First-principles data

We ran HSE06+BSE on BaO$_{6}$SW (space group P3, trigonal) and found that its binding energy of the lowest direct exciton is 1.796 eV, its energy of the lowest bright exciton is 3.445 eV and its refractive index at 589 nm with excitons is 1.988.

We ran HSE06+BSE on fergusonite yttrium tantalate (space group C2/c, monoclinic) and found that its binding energy of the lowest direct exciton is 0.867 eV, its energy of the lowest bright exciton is 5.321 eV and its refractive index at 589 nm with excitons is 2.159.

We ran HSE06+BSE on Ca$_{2}$Hf$_{2}$O$_{7}$Sr (space group I4/mmm, tetragonal) and found that its binding energy of the lowest direct exciton is 0.474 eV and its refractive index at 589 nm with excitons is 1.995.

We ran HSE06+BSE on Ag$_{5}$BiF$_{8}$ (space group C2/m, monoclinic) and found that its binding energy of the lowest direct exciton is 1.142 eV.

We ran HSE06+BSE on Ge$_{3}$O$_{8}$Si (space group P$\bar{4}$, tetragonal) (+2.4% biaxial strain parallel to (001)) and found that its binding energy of the lowest direct exciton is 1.415 eV, its energy of the lowest bright exciton is 4.739 eV and its refractive index at 589 nm with excitons is 1.655.

We ran HSE06+BSE on ClHK$_{2}$S (space group P2$_{1}$/m, monoclinic) and found that its binding energy of the lowest direct exciton is 1.198 eV, its energy of the lowest bright exciton is 3.460 eV and its refractive index at 589 nm with excitons is 1.814.

When CdCl$_{4}$Na$_{2}$ (space group Cmmm, orthorhombic) (at the lattice parameters of Na$_{2}$MgCl$_{4}$) is calculated with HSE06+BSE, the binding energy of the lowest direct exciton is 1.121 eV and the refractive index at 589 nm with excitons is 1.843.

When NaScAg₂Cl₆ (space group No. 146) (+1.5% (0001) biaxial strain, out-of-plane dimension fixed) is calculated with HSE06+BSE, the binding energy of the lowest direct exciton is 1.179 eV, the energy of the lowest bright exciton is 3.277 eV and the refractive index at 589 nm with excitons is 1.925.

When ilmenite-type lithium niobate (+1% biaxial strain parallel to (11$\bar{2}$0)) is calculated with HSE06+BSE, the binding energy of the lowest direct exciton is 1.003 eV, the energy of the lowest bright exciton is 4.593 eV and the refractive index at 589 nm with excitons is 2.191. As measured, unstrained LiNbO3 (R3c) has a refractive index of 2.2 (average index).

We ran HSE06+BSE on ClGaS (space group P2$_{1}$/m, monoclinic) (at the lattice parameters of AlSCl) and found that its binding energy of the lowest direct exciton is 1.008 eV, its energy of the lowest bright exciton is 3.583 eV and its refractive index at 589 nm with excitons is 2.092.

When Cs$_{3}$F$_{4}$Tl (space group R3m, rhombohedral) ((0001) biaxial strain, ε$_{∥}$ = +2%, ε$_{⊥}$ = 0) is calculated with G0W0+BSE, the binding energy of the lowest direct exciton is 1.661 eV, the energy of the lowest bright exciton is 5.644 eV and the refractive index at 589 nm with excitons is 1.642.

When CrMg$_{2}$O$_{8}$S (space group Amm2, orthorhombic) is calculated with G0W0+BSE, the binding energy of the lowest direct exciton is 2.413 eV, the energy of the lowest bright exciton is 3.619 eV and the refractive index at 589 nm with excitons is 1.721.